[LAK on r²SCAN geometries] amorphous In-Ga-O with In:Ga = 1:2, O atom (bonded to 1 In and 2 Ga; 2.81 Å from the defect) at interstitial H (charge +1; as a hydroxyl; nearest metals Ga at 2.5 Å, In at 2.9 Å, In at 2.9 Å, Ga at 3.0 Å and Ga at 3.2 Å) (remark: such values missed their lab check; a learned potential made the glass; the structure isn't a minimum in HSE06): NQCC C_Q for ¹⁷O = 4.95 MHz
[harmonic transition-state theory on optB88-vdW//rev-vdW-DF2] AlH(CH3)2(ads) → Al(CH3)2(ads) + H(ads) over Cp-precovered (3.7 per nm²) Al/Ni-terminated NiAl(110), in-plane cell area 1.64 nm² (remark: the same calculation in rev-vdW-DF2 missed its lab check on clean surfaces' barriers; an adsorbed state may be short-lived; the layer rearranges into a higher form than its reference, and a lower one may exist): log10 of the site-normalized backward rate constant in s⁻¹ at unit coverages, 300 °C = 11.4
[r2SCAN] (Al, H)-codoped Hf0.5Zr0.5O2 in the antipolar Pbca structure (6.25% cation and 3.12% anion substitution, respectively), fully relaxed, single Hf15Zr15Al2O62H2 SQS (remark: not checked against measurements): total energy difference with respect to the polar Pca2_1 polymorph = 4.5 meV per formula unit
[r²SCAN on r²SCAN+rVV10 geometries] distorted cubic TaN(100) without adsorbates, Co atom (bonded to 5 C; one of 2 alike) of intact adsorbed dicobalt hexacarbonyl tert-butylacetylene, adsorbate coverage of 0.65 per nm² (remark: the thin slab distorts; the surface is metastable, as it has a lower form; a lower magnetic state wasn't used; partly dissociated, with a bond stretched by over 18%): Co Bader charge (ground state) = 0.54 e, Bader charge of Co with the core hole (hole charge included) = 0.36 e, Bader electron gain ΔN of the adsorbate in response to core ionization (overestimates the transferred charge) = 0.86
[HSE06] h-BN in P63/mmc, interstitial P, with the pure elements as reservoirs (remark: a lower state may be missing; not checked against measurements): formation energy at the VBM for charge state -3 = 17.54 eV
[rev-vdW-DF2] Co(CO)3(NO) adsorbed on Al/Co-terminated CoAl(110) precovered with 4.4 H per nm², 0.91 nm² cell (remark: this method missed its lab check on clean surfaces): adsorption energy (negative values indicate binding) = -2.83 eV
[PBEsol on HSE06 geometries] monoclinic hafnia in P21/c, niobium–nitrogen complex (Nb_{Hf}–N_{i}), spin-1/2 center with charge +1 and roughly C1 symmetry (remark: this charge is never the stable one): integrated spin density summed over all Hf sites = 0.03 electrons, integrated spin density summed over all N sites = 0.48 electrons, integrated spin density summed over all Nb sites = -0.01 electrons, integrated spin density summed over all O sites = 0.51 electrons
[r²SCAN + T-matrix] cubic diamond (carbon), substitutional selenium atom, net charge: +1, unpaired electrons: 1 (remark: not checked against measurements; leaves out scattering by the defect's spin or reorientation): lowest resonant phonon-scattering frequency, sharp or broad, from the scattering phase shifts = 6.7 THz
[r2SCAN] amorphous In-Ga-Zn oxide (In:Ga:Zn = 1:1:2), O atom (bonded to 1 Ga and 2 Zn; 3.21 Å from the defect) at an O vacancy holding one H (charge +1; as H on metal; the missing O was bonded to 2 Ga and 1 Zn; nearest metals Ga at 1.8 Å, Zn at 2.2 Å, Ga at 2.9 Å, Zn at 3.1 Å and Zn at 3.2 Å) (remark: not checked against measurements; a learned potential made the glass; includes a lasting rearrangement of the glass; without the cell's charged background, about 0.2 eV higher per unit of positive charge; with the core hole its sign may differ): initial-state contribution to the O 1s binding energy shift from the average over O atoms in the defect-free film = -0.16 eV, O 1s binding energy shift in the initial-state approximation, relative to the same atom without the defect = 0.12 eV
[ωB97M-V/SMD//B3LYP-D4] aqueous-phase scission of the silicon–oxygen bond in Si(OSiH3)F2-OSiH3 (a molecular model for SiO2) by the OH⁻ ion, 6 additional explicit water molecules, 1 M etchant, associative mechanism (remark: this method missed its lab check): third-intermediate (adduct) electronic energy relative to the reactants at infinite separation = -70.8 kJ/mol, electronic energy of the fourth transition state (hydrogen transfer) relative to the isolated reactants = -66.6 kJ/mol, electronic energy change from the separate reactants to the fourth intermediate (adduct) = -81.9 kJ/mol, ΔE_elec(separated reactants → adduct IM5) = -77.4 kJ/mol, relative electronic energy of the Si–O bond-breaking transition state TS5 (separated reactants as zero) = -78.0 kJ/mol, ΔE_elec of the product complex vs. separated reactants = -118.7 kJ/mol
[transition-state theory on ωB97M-V//r²SCAN+rVV10] α-cristobalite SiO2(101) with 4.9 single Si-OH groups per nm², reaction O-SiHMe(OEt)* + O3 → O-SiH(OEt)(OOOMe)* (oxidant's insertion; following O-H* + SiHMe(OEt)2 → O-SiHMe(OEt)* + EtOH; the grafted Si is bonded to one O of the surface), A = 1.63 nm² per surface cell (remark: not checked against measurements; a lower path may exist; one determinant describes ozone poorly): log k (base 10, s⁻¹) referenced to the adsorbed state, T = 300 °C = 0.7, log k (base 10, s⁻¹) referenced to the adsorbed state, T = 400 °C = 2.3
[rev-vdW-DF2] solid Fe(C5H4Me)2, molecular crystal, space group P21/c, 4 formula units per primitive cell (remark: this method missed its lab check on differences between like compounds; this functional's sublimation energies depend on the pseudopotentials): enthalpy of sublimation at 298 K = 86.9 kJ/mol
[HSE06] C-on-Si substitutional center near the interface of SiO2 with the polar basal planes of 4H-SiC, 5.2 Å into amorphous SiO2 from interface 2 (C face, (000-1), of 4H-SiC), site bonded to 4 O (remark: one site in one model; one charge is only metastable; this method missed its lab check; includes rebonding): vertical (+1 → 0) level relative to the valence band maximum of 4H-SiC = 1.72 eV, reorganisation energy released in charge state 0 after vertical charge transition from +1 = 2.00 eV, ΔQ between the relaxed geometries of charge states +1 and 0 = 8.3 amu^½ Å
[CCSD(T) with measured sublimation enthalpies and rev-vdW-DF2's formation energy of the solid] the reaction 9 Cu(P(CH3)3)Cp(g) + 15/2 [AlH(CH3)2]2(g) → Cu9Al4(s) + 3 Al(CH3)2Cp(g) + 8 Al(CH3)3(g) + 6 CpH(g) + 9 P(CH3)3(g) + 9/2 H2(g): enthalpy of reaction at 298 K = 3.53 eV
[r2SCAN] β-gallium(III) oxide in C2/m, lead substituting for gallium, Ga site with O coordination number 6 and average bond distance 2.00 Å, supercell moment 1 μB for charge 0, 0 μB for charge -1 (remark: one charge is never the lowest (negative U); such barriers missed their lab check, and real ones can be far lower): classical thermal barrier for electron capture from the 1D configuration-coordinate model, starting charge state 0 = 0.04 eV, Marcus barrier for electron capture in charge state 0 = 0.04 eV
[PBEsol ΔSCF on HSE06 geometries] Al2SiO5 on GaN(0001), added S atom (bonded to 3 Ga at 2.23 to 2.25 Å; 0.6 Å into the GaN from the interface at the N face (000-1) of GaN) at an N dangling bond (backed by three Ga) with S in place of the N (charge 0; 0.6 Å into the GaN from the interface at the N face (000-1) of GaN) in a stack (remark: atoms' shifts narrowly missed their lab check; one small model of the interface): S 2p3/2 BE referenced to the GaN VBM (calibrated to a single experimental peak) = 160.82 eV
[r2SCAN] amorphous 5:1:6 indium-gallium-zinc oxide, O atom (bonded to 1 In, 1 Ga and 1 Zn; 2.88 Å from the defect) at an O vacancy holding two H (charge +2; as one H on metal and a hydroxyl; the missing O was bonded to 4 Zn; nearest metals Zn at 1.9 Å, Zn at 1.9 Å, Zn at 2.0 Å, Zn at 2.0 Å and Ga at 3.6 Å) (remark: such values missed their lab check; a learned potential made the glass): NQCC C_Q for ¹⁷O = 4.29 MHz, EFG tensor asymmetry = 0.19
[r2SCAN] amorphous In-Ga-O with In:Ga = 2:1, O atom (bonded to 4 In at 2.12 to 2.36 Å), pristine, quenched model 7 (remark: such values missed their lab check; a learned potential made the glass): NQCC C_Q for ¹⁷O = 2.50 MHz, EFG tensor asymmetry = 0.75
[r2SCAN] amorphous 3:1:1 indium-gallium-zinc oxide, 11 non-hydroxyl O atoms (those within 4 Å of the defect) at interstitial H (charge +1; as a hydroxyl; nearest metals In at 2.6 Å, In at 2.6 Å, In at 2.6 Å, Ga at 2.7 Å and In at 2.8 Å) (remark: not checked against measurements; a learned potential made the glass; includes a lasting rearrangement of the glass; without the cell's charged background, about 0.2 eV higher per unit of positive charge): mean O 1s binding energy shift in the initial-state approximation, relative to the same atoms without the defect = 0.04 eV
[HSE06 on r²SCAN geometries] amorphous 1:3:2 indium-gallium-zinc oxide, O atom (of a hydroxyl; neighbours Ga at 1.88 Å (which has 5 O), In at 2.59 Å (6 O); H at 0.968 Å; 0.97 Å from the defect) at interstitial H (charge +1; as a hydroxyl; nearest metals Ga at 2.4 Å, Zn at 2.6 Å, In at 3.0 Å, Ga at 3.1 Å and Zn at 3.3 Å) (remark: such values missed their lab check; a learned potential made the glass; the sign means little, as η is near 1): NQCC C_Q for ¹⁷O = 7.46 MHz, EFG tensor asymmetry = 0.85
[HISS] a Si dangling bond (backed by two N and one O) near the interface of Si4O5N2 on Si(001), 1.9 Å into the amorphous Si4O5N2 from interface 1, total charge 0, reaction: Si-Cl + H2O → Si-OH + HCl (remark: one path at one site in one model; more than one step, with one saddle converged; not checked against measurements): transition state (TS) energy with the non-interacting neutral passivated defect and H2O gas molecule as the reference = 1.63 eV
[PBEsol on HSE06 geometries] monoclinic ZrO2 in P21/c, Ag on Zr's site, charge -2, spin 1/2, about C1 symmetry, nucleus: O with 2 Zr at 1.99 to 2.08 Å and 1 Ag at 2.07 Å, 2.07 Å from the atom with the most spin: ¹⁷O hyperfine coupling (Axx + Ayy + Azz)/3 = -48.5 MHz, ¹⁷O dipolar hyperfine coupling T (A∥ = a_iso + 2T) = -21.2 MHz, ¹⁷O NQCC = -3.08 MHz, atomic spin population (Voronoi partitioning) = 0.136 electrons
[r2SCAN] wurtzite AlN with Mg on 12.5% of the cation sites and Zr on 12.5% of the cation sites, with the dopants filling adjacent basal planes in turn, stress-free, Al36Mg6Zr6N48 cell, lowest unconstrained path found for polarization reversal in 48 formula units (remark: not checked against measurements): polarisation switching barrier = 68.3 meV per formula unit
[DD-RSH-CAM] Si2CN4 in Aea2, La on Si's site (remark: this charge state isn't settled): d_min(La–N), q = +3 = 2.30 Å, Δr(La) from the lattice site, q = +3 = 2.39 Å, d_min(La–N), q = +1 = 2.28 Å, Δr(La) from the lattice site, q = +1 = 1.49 Å, d_min(La–N), q = 0 = 2.29 Å, Δr(La) from the lattice site, q = 0 = 1.26 Å